F on O's site in amorphous InGaZnO4 (cooled at 3 K/ps) (at an O site originally bonded to Ga at 1.82 Å, Zn at 1.91 Å, In at 2.07 Å) was studied in HSE06 (relaxed in HSE06) (remark: a learned potential made the glass; not checked against measurements; one site in one model), where its Fermi level, counted upwards from the conduction band minimum, at which the ion takes two electrons and parts into a neutral O vacancy and a distant ion (charge +1) equals 0.52 eV. amorphous gallium zinc oxide (2:1 Ga:Zn) with one O replaced by Cl (O site coordinated by two Ga (1.94, 2.13 Å) and two Zn (1.97, 1.98 Å) in the pristine host) was studied in HSE06 (remark: a learned potential made the glass; not checked against measurements; one site in one model), where its Fermi level, counted upwards from the conduction band minimum, at which the ion takes two electrons and parts into a neutral O vacancy and a distant ion (charge +1) equals -0.10 eV. Within DD-PBE0, amorphous indium gallium oxide (3:1 In:Ga) with one O replaced by F (original O-site coordination: 1 Ga + 3 In at 2.01, 2.07, 2.08 and 2.28 Å, respectively) (remark: a learned potential made the glass; not checked against measurements; one site in one model) is found to have a Fermi level, counted upwards from the conduction band minimum, at which the ion takes two electrons and parts into a neutral O vacancy and a distant ion (charge +1) of 0.31 eV.